DFT results

CdZnF4(010) [No. 65], thickness t = 14.0 Å
functional: PBEsol
mean distance to the nearest neighbour: 2.067 Å
distance between the film's outermost nuclei: 13.21 Å
shortest distance between two atoms: 1.961 Å

Ta2O5(110) [No. 65], thickness t = 3.7 Å
functional: LDA
mean distance to the nearest neighbour: 1.881 Å
distance between the film's outermost nuclei: 2.325 Å
shortest distance between two atoms: 1.817 Å

rhombohedral Sb [R-3m], (0001) surface, 3.7 Å film
functional: PBEsol
mean distance to the nearest neighbour: 2.937 Å
distance between the film's outermost nuclei: 1.547 Å
shortest distance between two atoms: 2.937 Å

MoRu(11-20) [No. 187], thickness t = 6.9 Å
functional: PBE
mean distance to the nearest neighbour: 2.603 Å
distance between the film's outermost nuclei: 5.338 Å
shortest distance between two atoms: 2.571 Å

VSe2 [No. 164], free-standing 2D crystal, 3 layers thick
functional: PBE+D3(BJ)
remark: not the ground state
mean distance to the nearest neighbour: 2.473 Å
height between the outermost atoms: 15.17 Å
mean spacing of the layers: 5.996 Å

Mo(110), thickness t = 6.6 Å
functional: PBEsol
mean distance to the nearest neighbour: 2.643 Å
distance between the film's outermost nuclei: 4.263 Å
shortest distance between two atoms: 2.643 Å

Fe2CoNi(110) [No. 123], thickness t = 7.2 Å
functional: PBE
mean distance to the nearest neighbour: 2.457 Å
distance between the film's outermost nuclei: 5.451 Å
shortest distance between two atoms: 2.437 Å

Mn2SbBi(11-20) [No. 187], thickness t = 6.3 Å
functional: PBE
mean distance to the nearest neighbour: 2.761 Å
distance between the film's outermost nuclei: 4.427 Å
shortest distance between two atoms: 2.704 Å

Co2GeSi(100) [No. 4], thickness t = 9.1 Å
functional: PBE
mean distance to the nearest neighbour: 2.339 Å
distance between the film's outermost nuclei: 7.787 Å
shortest distance between two atoms: 2.286 Å

HfGe2 [Cmcm], (001) surface, 5.6 Å film
functional: LDA
mean distance to the nearest neighbour: 2.614 Å
distance between the film's outermost nuclei: 3.899 Å
shortest distance between two atoms: 2.498 Å

SrHfSbBi [R3m], (11-20) surface, 4.3 Å film
functional: PBEsol
mean distance to the nearest neighbour: 2.933 Å
distance between the film's outermost nuclei: 2.781 Å
shortest distance between two atoms: 2.789 Å

Fe2Ni, (10-10)-oriented film, ~10 Å slab cut parallel to {211} of the cubic parent structure, with Mn occupying the outermost Fe sites
functional: PBE
mean distance to the nearest neighbour: 2.461 Å
height between the outermost atoms: 9.393 Å
distance from a replaced site to the nearest atom of the rest of the film: 2.494 Å

Na(001) [No. 223], thickness t = 14.1 Å
functional: PBE
remark: doubtful
mean distance to the nearest neighbour: 3.424 Å
shortest distance between two atoms: 3.307 Å

ScNbInC(10-10) [No. 186], thickness t = 5.6 Å
functional: PBE
mean distance to the nearest neighbour: 2.399 Å
distance between the film's outermost nuclei: 7.054 Å
shortest distance between two atoms: 2.113 Å

Nb2O5(010) [No. 59], thickness t = 13.0 Å
functional: r2SCAN
mean distance to the nearest neighbour: 1.860 Å
distance between the film's outermost nuclei: 11.02 Å
shortest distance between two atoms: 1.780 Å

CsCl-type IrAl(110), thickness t = 12.7 Å
functional: PBEsol
mean distance to the nearest neighbour: 2.536 Å
distance between the film's outermost nuclei: 10.83 Å
shortest distance between two atoms: 2.480 Å

PtSi, (010)-oriented film, approximately 7 Å thick, with Co on the outermost Pt sites
functional: PBE
mean distance to the nearest neighbour: 2.249 Å
height between the outermost atoms: 4.743 Å
distance from a replaced site to the nearest atom of the rest of the film: 2.180 Å

alpha-AgF2 [Pbca], sheet, 1 layer
functional: PBE+D3(BJ)
mean distance to the nearest neighbour: 2.105 Å
height between the outermost atoms: 1.835 Å
lattice constant a: 3.950 Å
lattice constant b: 5.996 Å

hexagonal close-packed Ti(0001), thickness t = 9.3 Å
functional: PBE
mean distance to the nearest neighbour: 2.738 Å
distance between the film's outermost nuclei: 6.747 Å
shortest distance between two atoms: 2.738 Å

3R-MoS2, free-standing 2D crystal, 3 layers thick
functional: r²SCAN+D3(BJ)
mean distance to the nearest neighbour: 2.401 Å
height between the outermost atoms: 15.43 Å
mean spacing of the layers: 6.159 Å

Tl3Cl2I(11-20) [No. 187], thickness t = 9.2 Å
functional: PBE
mean distance to the nearest neighbour: 3.074 Å
distance between the film's outermost nuclei: 7.102 Å
shortest distance between two atoms: 2.966 Å

HfS2 [No. 194], free-standing 2D crystal, 2 layers thick
functional: PBE+D3(BJ)
mean distance to the nearest neighbour: 2.557 Å
height between the outermost atoms: 9.227 Å
mean spacing of the layers: 6.094 Å

β-BiF3(010), thickness t = 10.8 Å
functional: PBEsol
mean distance to the nearest neighbour: 2.277 Å
distance between the film's outermost nuclei: 9.835 Å
shortest distance between two atoms: 2.237 Å

K2NaCl3(11-20) [No. 164], thickness t = 6.5 Å
functional: PBE
mean distance to the nearest neighbour: 2.947 Å
distance between the film's outermost nuclei: 4.546 Å
shortest distance between two atoms: 2.773 Å

WNbSi4(001) [No. 141], thickness t = 16.0 Å
functional: PBEsol
mean distance to the nearest neighbour: 2.573 Å
distance between the film's outermost nuclei: 14.32 Å
shortest distance between two atoms: 2.516 Å

IrSbS(100) [No. 31], thickness t = 9.6 Å
functional: LDA
mean distance to the nearest neighbour: 2.370 Å
distance between the film's outermost nuclei: 7.858 Å
shortest distance between two atoms: 2.213 Å

YScN2(110) [No. 123], thickness t = 4.7 Å
functional: PBEsol
mean distance to the nearest neighbour: 2.174 Å
distance between the film's outermost nuclei: 2.430 Å
shortest distance between two atoms: 2.037 Å

LaYAl6(11-20) [No. 187], thickness t = 6.4 Å
functional: PBEsol
mean distance to the nearest neighbour: 2.808 Å
distance between the film's outermost nuclei: 5.844 Å
shortest distance between two atoms: 2.720 Å

Al3PAs2(11-20) [No. 156], thickness t = 9.9 Å
functional: r2SCAN
mean distance to the nearest neighbour: 2.388 Å
distance between the film's outermost nuclei: 8.462 Å
shortest distance between two atoms: 2.310 Å

Hf2ZrSe6 [C2/m], sheet, 2 layers
functional: PBE+D3(BJ)
mean distance to the nearest neighbour: 2.673 Å
height between the outermost atoms: 9.272 Å
mean spacing of the layers: 6.088 Å

Fe3Co, (010)-oriented film, ~8 Å slab cut parallel to {110} of the cubic parent structure, with Cu occupying the outermost Co sites
functional: PBE
mean distance to the nearest neighbour: 2.434 Å
height between the outermost atoms: 6.040 Å
distance from a replaced site to the nearest atom of the rest of the film: 2.484 Å

Cu2SnS3 [Cc], (010) surface, 11.4 Å film
functional: PBEsol
mean distance to the nearest neighbour: 2.269 Å
distance between the film's outermost nuclei: 9.570 Å
shortest distance between two atoms: 2.191 Å